Formula & System & Method & Largest C-Ni-N angle [degrees] \\
\hline
gaseous Ni(CO)3(py)⁺ & doublet, cation of: tricarbonyl(pyridine)nickel & ωB97X-D3(BJ) & 137 \\